{"compound": "wurtzite CoO(0001) with 5.7 bridging OH per nm² (a model of cobalt's native oxide) versus methylated amorphous SiO2 (a model of SiOCH), with 2.8 Si-CH3 and 1.4 OH per nm²", "system": "initial uptake of bis(ethylcyclopentadienyl)ruthenium after the inhibitor acetylacetone (enol) (100 Pa; a layer with a one-molecule gap in each cell wherever it stays), at 10 Pa precursor", "method": "transition-state theory on rev-vdW-DF2//r2SCAN+rVV10 (no better than guessing on published processes)", "remark": "this method missed its lab check on sticking probabilities; first steps on ideal surfaces, not a film's selectivity; one patch of a glass that a learned potential made; the limits are for a further step that takes 1 s or no time; the slab may have a lower form; this approach missed its lab check on selectivity; this method nearly closes the oxide's gap; uptake on SiOCH may be too high; uptake on oxidised Co is rough", "lower bound on log₁₀(r_Co,ox/r_SiOCH) for oxidized Co at 150 °C": 5.4, "upper estimate of the log10 relative uptake rate, surface-oxidized Co versus SiOCH, at 150 °C": 8.3}